First-principles data

Co2SnTi2 [Cmmm, #65] | r²SCAN | intraband plasma frequency 3.20 eV | rms electron group velocity at EF 3.12 ×10⁵ m/s | λ × ρ0 16.7 ×10⁻¹⁶ Ω m² | smallest intraband plasma frequency 1.84 eV | Drude plasma energy (maximum over directions) 3.97 eV | resistivity × MFP along the best axis 11.5 ×10⁻¹⁶ Ω m²
LaTaSn [P4/nmm] | r²SCAN | intraband plasma frequency 3.19 eV | rms electron group velocity at EF 5.30 ×10⁵ m/s | λ × ρ0 27.3 ×10⁻¹⁶ Ω m² | smallest intraband plasma frequency 1.55 eV | Drude plasma energy (maximum over directions) 3.76 eV | resistivity × MFP along the best axis 20.2 ×10⁻¹⁶ Ω m²
Ga2Mg6Sr [P4/mmm, #123] | r²SCAN | intraband plasma frequency 5.19 eV | rms electron group velocity at EF 8.28 ×10⁵ m/s | λ × ρ0 15.8 ×10⁻¹⁶ Ω m² | smallest intraband plasma frequency 4.95 eV | Drude plasma energy (maximum over directions) 5.31 eV | resistivity × MFP along the best axis 15.4 ×10⁻¹⁶ Ω m²
As2Sc3 [Pnma, #62] | r²SCAN | intraband plasma frequency 1.84 eV | rms electron group velocity at EF 2.01 ×10⁵ m/s | λ × ρ0 32.1 ×10⁻¹⁶ Ω m² | smallest intraband plasma frequency 1.40 eV | Drude plasma energy (maximum over directions) 2.27 eV | resistivity × MFP along the best axis 20.5 ×10⁻¹⁶ Ω m²
Sr2LaCu6 [P6/mmm] | r²SCAN | intraband plasma frequency 4.39 eV | rms electron group velocity at EF 5.19 ×10⁵ m/s | λ × ρ0 14.7 ×10⁻¹⁶ Ω m² | smallest intraband plasma frequency 3.81 eV | Drude plasma energy (maximum over directions) 4.65 eV | resistivity × MFP along the best axis 13.9 ×10⁻¹⁶ Ω m²
Ag3Ca6Si5 [Cm, #8] | r²SCAN | intraband plasma frequency 2.14 eV | rms electron group velocity at EF 3.14 ×10⁵ m/s | λ × ρ0 40.0 ×10⁻¹⁶ Ω m² | smallest intraband plasma frequency 0.75 eV | Drude plasma energy (maximum over directions) 3.10 eV | resistivity × MFP along the best axis 20.3 ×10⁻¹⁶ Ω m²
Al3Au2La [C2/m, #12] | r²SCAN | intraband plasma frequency 3.62 eV | rms electron group velocity at EF 5.60 ×10⁵ m/s | λ × ρ0 22.5 ×10⁻¹⁶ Ω m² | smallest intraband plasma frequency 2.57 eV | Drude plasma energy (maximum over directions) 4.95 eV | resistivity × MFP along the best axis 12.7 ×10⁻¹⁶ Ω m²
MgRh2 [P63/mmc, #194] | r²SCAN | intraband plasma frequency 4.81 eV | rms electron group velocity at EF 4.70 ×10⁵ m/s | λ × ρ0 10.8 ×10⁻¹⁶ Ω m² | smallest intraband plasma frequency 3.36 eV | Drude plasma energy (maximum over directions) 5.39 eV | resistivity × MFP along the best axis 9.24 ×10⁻¹⁶ Ω m²